First-principles data

trigonal WMoSSe$_{3}$ (P3m1, no. 156); r2SCAN+D3(BJ); theoretical band gap: 0.8 eV
trigonal Rh$_{3}$Cd$_{2}$Sb (P$\bar{3}$m1, no. 164), with the lattice vectors of Rh$_{3}$Zn$_{2}$Sb; HSE12s+SOC; theoretical band gap: 0.0 eV
trigonal Zr$_{3}$S$_{5}$Te (P3m1, no. 156), under 6 GPa pressure; r2SCAN+D3(BJ)-ATM; theoretical band gap: 0.0 eV
Sn2C3Si3 (Cmm2); GGA-PBEsol; theoretical band gap: 0.0 eV
rhombohedral InGa$_{3}$Al$_{4}$P$_{8}$ (R3m, no. 160); DD-RSH-CAM; theoretical band gap: 1.9 eV
tetragonal Mg$_{2}$LaPtGa (I4mm, no. 107); HSE06; theoretical band gap: 0.0 eV
GaAl2BP4 (P3m1), +1.5% biaxial strain in the (0001) plane; DD-r2SCANH; theoretical band gap: 1.4 eV
zinc-blende CdSe (F-43m), +3% biaxial strain in the (111) plane, other dimensions held; PBE0; theoretical band gap: 1.7 eV; vs experimental value: unstrained CdSe (zincblende, F-43m): band gap = 1.7 eV (300 K)
trigonal ZrMo$_{2}$AlN$_{4}$ (P3m1, no. 156); HISS+SOC; theoretical band gap: 0.0 eV
Sn2PtSSe5 (P3m1); optB86b-vdW; theoretical band gap: 0.0 eV
rhombohedral MnHfO$_{3}$ (R$\bar{3}$, no. 148); HSE06; theoretical band gap: 4.8 eV
hexagonal V$_{3}$C$_{2}$Si (P6$_{3}$/mmc, no. 194), with the lattice vectors of Ti$_{3}$C$_{2}$Si; r²SCAN; theoretical band gap: 0.0 eV
orthorhombic YNaSTe (Cmmm, no. 65); GGA-PBEsol; theoretical band gap: 1.0 eV
thortveitite (Sc2Si2O7) (C2/m), +1% uniaxial strain along [001]; optB86b-vdW; theoretical band gap: 4.4 eV
monoclinic AlIn$_{2}$GaPSb$_{3}$ (Pm, no. 6); SCAN+rVV10; theoretical band gap: 0.0 eV
rhombohedral Sr$_{2}$AuO$_{2}$Cl (R$\bar{3}$m, no. 166); HSE06; theoretical band gap: 3.9 eV